Calculated properties

DFT-r2SCAN predicts that monoclinic (P21/c) HfO2 with Gd on 6.25% of the cation sites and compensating vacancies on 1.56% of the O sites (clamped to the polar phase's (111) plane at -2% biaxial strain, in its own lowest orientation, one quasi-random Hf30Gd2O63 cell) (remark: not checked against measurements; the monoclinic phase is strongly distorted) has a mean static permittivity (at fixed strain) of 21.6, a static permittivity normal to the film (at fixed strain, with its long axis at about 55° to the film's normal, its twofold axis at about 55° to the film's normal and the normal within its acute angle) of 22.1, a mean optical permittivity of 4.52, a lowest principal static permittivity (at fixed strain) of 16.6, a middle principal static permittivity (at fixed strain) of 21.0 and a highest principal static permittivity (at fixed strain) of 27.3. DFT (LDA) predicts that Al-substituted m-phase ZrO2 (P21/c) with an Al cation fraction of 18.8% and a compensating O-vacancy fraction of 4.69% (stress-free, one quasi-random Zr26Al6O61 cell) has a mean static permittivity (at fixed strain) of 19.2, a lowest principal static permittivity (at fixed strain) of 17.0, a middle principal static permittivity (at fixed strain) of 19.7 and a highest principal static permittivity (at fixed strain) of 20.8. DFT-PBEsol predicts that Ca-substituted m-phase Hf0.5Zr0.5O2 (P21/c) with a Ca cation fraction of 3.12% and a compensating O-vacancy fraction of 1.56% (clamped to the polar phase's (001) plane at -3% biaxial strain, in its own lowest orientation, one quasi-random Zr16Hf15CaO63 cell) (remark: not checked against measurements) has a mean static permittivity (at fixed strain) of 18.1, a static permittivity normal to the film (at fixed strain, with its long axis along the film's normal and its twofold axis in the film's plane) of 15.6, a mean optical permittivity of 5.12, a lowest principal static permittivity (at fixed strain) of 15.4, a middle principal static permittivity (at fixed strain) of 18.9 and a highest principal static permittivity (at fixed strain) of 19.9. DFT-PBEsol predicts that polar orthorhombic (Pca21) ZrO2 ((101) film at -2% biaxial strain) (remark: not checked against measurements) has a mean static permittivity (at fixed strain) of 25.1, a static permittivity normal to the film (at fixed strain) of 25.7, a mean optical permittivity of 5.53, a static permittivity along the long axis a (at fixed strain) of 22.0, a static permittivity along b (at fixed strain) of 26.0 and a static permittivity along the polar axis c (at fixed strain) of 27.2. r²SCAN+rVV10 gives tetragonal (P42/nmc) HfO2 with Si on 6.25% of the cation sites (clamped to the polar phase's (001) plane at +2% biaxial strain, in its own lowest orientation, one quasi-random Hf30Si2O64 cell) (remark: this method missed its lab check; the tetragonal cell is distorted, and is tetragonal only on average) a mean static permittivity (at fixed strain) of 21.9, a static permittivity normal to the film (at fixed strain, with its fourfold axis in the film's plane) of 24.3, a lowest principal static permittivity (at fixed strain) of 17.3, a middle principal static permittivity (at fixed strain) of 22.0 and a highest principal static permittivity (at fixed strain) of 26.3. DFT (LDA) gives rutile TiO2 ((001) film at +3% biaxial strain, space group I-4, the ideal rutile cell's axes a ≤ b, single domain at 0 K and fixed strain) (remark: the same calculation in r2SCAN+rVV10 missed its lab check; undoped rutile TiO2 comes out much too soft) a mean static permittivity of 166, a static permittivity normal to the film of 254, a static permittivity along a of 122, a static permittivity along b of 122 and a static permittivity along c of 254. DFT-PBEsol gives polar orthorhombic (Pca21) ZrO2 with In on 3.12% of the cation sites and Nb on 3.12% of the cation sites (stress-free, one quasi-random Zr30InNbO64 cell) a mean static permittivity (at fixed strain) of 26.7, a static permittivity along the long axis a (at fixed strain) of 23.0, a static permittivity along b (at fixed strain) of 29.3 and a static permittivity along the polar axis c (at fixed strain) of 27.9. DFT-PBEsol predicts that Hf0.5Zr0.5O2 in the tetragonal P42/nmc phase with 12.5% yttrium and 12.5% niobium substitution on the cation sublattice (stress-free, one quasi-random Hf12Zr12Y4Nb4O64 cell) (remark: the same calculation in r2SCAN+rVV10 missed its lab check) has a mean static permittivity (at fixed strain) of 38.5, a lowest principal static permittivity (at fixed strain) of 24.0, a middle principal static permittivity (at fixed strain) of 43.7 and a highest principal static permittivity (at fixed strain) of 47.7. DFT (LDA) predicts that the tetragonal (P42/nmc) phase of ZrO2 doped with Sc on 6.25% of cation sites, with 1.56% of the O sites vacant for charge compensation (clamped to the polar phase's (001) plane at -3% biaxial strain, in its own lowest orientation, one quasi-random Zr30Sc2O63 cell) (remark: the same calculation in r2SCAN+rVV10 missed its lab check) has a mean static permittivity (at fixed strain) of 32.3, a static permittivity normal to the film (at fixed strain, with its fourfold axis along the film's normal) of 20.9, a lowest principal static permittivity (at fixed strain) of 20.9, a middle principal static permittivity (at fixed strain) of 35.4 and a highest principal static permittivity (at fixed strain) of 40.7. DFT-PBEsol predicts that titanium-doped Hf0.5Zr0.5O2 in the polar Pca2_1 phase, Ti on 6.25% of cation sites ((111) film at +1% biaxial strain, one quasi-random Hf15Zr15Ti2O64 cell) (remark: not checked against measurements) has a mean static permittivity (at fixed strain) of 28.2, a static permittivity normal to the film (at fixed strain) of 26.7, a mean optical permittivity of 5.45, a static permittivity along the long axis a (at fixed strain) of 23.9, a static permittivity along b (at fixed strain) of 31.1 and a static permittivity along the polar axis c (at fixed strain) of 29.6. DFT-PBEsol predicts that monoclinic (P21/c) Hf0.5Zr0.5O2 with Ge on 3.12% of the cation sites and uncompensated vacancies on 1.56% of the O sites (stress-free, one quasi-random Zr16Hf15GeO63 cell) (remark: not checked against measurements) has a mean static permittivity (at fixed strain) of 19.6, a mean optical permittivity of 5.19, a lowest principal static permittivity (at fixed strain) of 16.5, a middle principal static permittivity (at fixed strain) of 20.4 and a highest principal static permittivity (at fixed strain) of 21.9. DFT-PBEsol predicts that HfO2 with the monoclinic P21/c structure and 3.12% cationic substitution by C (stress-free, one quasi-random Hf31CO64 cell) has a mean static permittivity (at fixed strain) of 17.5, a lowest principal static permittivity (at fixed strain) of 15.0, a middle principal static permittivity (at fixed strain) of 18.2 and a highest principal static permittivity (at fixed strain) of 19.4. DFT-PBEsol predicts that polar orthorhombic ZrO2 (space group 29) with cation-site Ca at 3.12% and compensating O vacancies on 1.56% of the O sublattice ((111) film at +2% biaxial strain, one quasi-random Zr31CaO63 cell) (remark: not checked against measurements) has a mean static permittivity (at fixed strain) of 29.5, a static permittivity normal to the film (at fixed strain) of 29.1, a mean optical permittivity of 5.43, a static permittivity along the long axis a (at fixed strain) of 23.9, a static permittivity along b (at fixed strain) of 31.6 and a static permittivity along the polar axis c (at fixed strain) of 33.1. DFT-PBEsol gives tetragonal Hf0.5Zr0.5O2 (P42/nmc) (clamped to the polar phase's (101) plane at +3% biaxial strain, in its own lowest orientation, one quasi-random Hf16Zr16O64 cell) (remark: the same calculation in r2SCAN+rVV10 missed its lab check; the tetragonal cell is distorted, and is tetragonal only on average) a mean static permittivity (at fixed strain) of 27.5, a static permittivity normal to the film (at fixed strain, with its fourfold axis at about 45° to the film's normal) of 24.7, a lowest principal static permittivity (at fixed strain) of 20.0, a middle principal static permittivity (at fixed strain) of 30.1 and a highest principal static permittivity (at fixed strain) of 32.3. r²SCAN+rVV10 predicts that polar orthorhombic (Pca21) Hf0.5Zr0.5O2 with Ca on 3.12% of the cation sites, compensating vacancies on 1.56% of the O sites and uncompensated vacancies on 3.12% of the O sites (stress-free, one quasi-random Zr16Hf15CaO61 cell) (remark: not checked against measurements) has a mean static permittivity (at fixed strain) of 23.8, a mean optical permittivity of 5.30, a static permittivity along the long axis a (at fixed strain) of 20.4, a static permittivity along b (at fixed strain) of 25.1 and a static permittivity along the polar axis c (at fixed strain) of 25.7. DFT-HSE06 predicts that monoclinic HfO2, space group P21/c, with Y on 12.5% and Nb on 12.5% of cation sites (stress-free, one quasi-random Hf24Y4Nb4O64 cell) has a mean static permittivity (at fixed strain) of 18.9, a lowest principal static permittivity (at fixed strain) of 15.5, a middle principal static permittivity (at fixed strain) of 19.4 and a highest principal static permittivity (at fixed strain) of 21.7. DFT (LDA) gives the Ruddlesden-Popper phase Sr3Ti2O7 ((001) film clamped to the lattice of SrVO3, space group Ccce, the ideal Ruddlesden-Popper cell's axes a ≤ b, single domain at 0 K and fixed strain) (remark: the same calculation in r2SCAN+rVV10 missed its lab check) a mean static permittivity of 53.6, a static permittivity normal to the film of 31.6, a static permittivity along a of 64.6, a static permittivity along b of 64.6 and a static permittivity along c of 31.6. DFT-r2SCAN gives lanthanum–aluminum co-doped tetragonal Hf0.5Zr0.5O2 (P42/nmc), on 3.12% and 3.12% of cation sites respectively, with 1.56% of O sites vacant as compensation (stress-free, one quasi-random Hf15Zr15LaAlO63 cell) (remark: the same calculation in r2SCAN+rVV10 missed its lab check; the tetragonal cell is distorted, and is tetragonal only on average; the cell is held, and may deform if free) a mean static permittivity (at fixed strain) of 33.9, a lowest principal static permittivity (at fixed strain) of 26.8, a middle principal static permittivity (at fixed strain) of 30.5 and a highest principal static permittivity (at fixed strain) of 44.6. r²SCAN+rVV10 predicts that polar orthorhombic ZrO2 (space group 29) with cation-site Mg at 3.12% and compensating O vacancies on 1.56% of the O sublattice ((111) film at -3% biaxial strain, one quasi-random Zr31MgO63 cell) (remark: not checked against measurements) has a mean static permittivity (at fixed strain) of 24.3, a static permittivity normal to the film (at fixed strain) of 26.2, a mean optical permittivity of 4.99, a static permittivity along the long axis a (at fixed strain) of 19.8, a static permittivity along b (at fixed strain) of 23.9 and a static permittivity along the polar axis c (at fixed strain) of 29.3. DFT (LDA) gives monoclinic (P21/c) ZrO2 with Gd on 12.5% of the cation sites and F on 6.25% of the anion sites (stress-free, one quasi-random Zr28Gd4O60F4 cell) a mean static permittivity (at fixed strain) of 18.6, a lowest principal static permittivity (at fixed strain) of 15.8, a middle principal static permittivity (at fixed strain) of 19.5 and a highest principal static permittivity (at fixed strain) of 20.4. DFT-r2SCAN predicts that polar orthorhombic ZrO2 (space group 29) with cation-site Be at 9.38% and compensating O vacancies on 4.69% of the O sublattice (stress-free, one quasi-random Zr29Be3O61 cell) (remark: a more distorted form of the stress-free polar phase is lower) has a mean static permittivity (at fixed strain) of 23.3, a static permittivity along the long axis a (at fixed strain) of 21.5, a static permittivity along b (at fixed strain) of 22.9 and a static permittivity along the polar axis c (at fixed strain) of 25.6. DFT-PBEsol predicts that Zn-substituted m-phase Hf0.5Zr0.5O2 (P21/c) with a Zn cation fraction of 3.12% and a compensating O-vacancy fraction of 1.56% (clamped to the polar phase's (001) plane at -2% biaxial strain, in its own lowest orientation, one quasi-random Zr16Hf15ZnO63 cell) (remark: not checked against measurements) has a mean static permittivity (at fixed strain) of 18.4, a static permittivity normal to the film (at fixed strain, with its long axis along the film's normal and its twofold axis in the film's plane) of 15.9, a mean optical permittivity of 5.13, a lowest principal static permittivity (at fixed strain) of 15.5, a middle principal static permittivity (at fixed strain) of 19.4 and a highest principal static permittivity (at fixed strain) of 20.3. DFT-PBEsol gives Hf0.5Zr0.5O2 with the monoclinic P21/c structure and 6.25% cationic substitution by Si (clamped to the polar phase's (001) plane at 0% biaxial strain, in its own lowest orientation, one quasi-random Hf15Zr15Si2O64 cell) (remark: not checked against measurements) a mean static permittivity (at fixed strain) of 18.7, a static permittivity normal to the film (at fixed strain, with its long axis in the film's plane and its twofold axis in the film's plane) of 21.7, a mean optical permittivity of 5.03, a lowest principal static permittivity (at fixed strain) of 16.2, a middle principal static permittivity (at fixed strain) of 18.3 and a highest principal static permittivity (at fixed strain) of 21.8. DFT-PBEsol predicts that polar o-ZrO2 (Pca21) with 12.5% La on the cation sublattice, 3.12% compensating vacancies on the O sublattice and sequential dopant filling of neighboring cation planes normal to the a axis (stress-free, Zr28La4O62 cell) (remark: a more distorted form of the stress-free polar phase is lower) has a mean static permittivity (at fixed strain) of 32.6, a static permittivity along the long axis a (at fixed strain) of 25.5, a static permittivity along b (at fixed strain) of 34.8 and a static permittivity along the polar axis c (at fixed strain) of 37.5.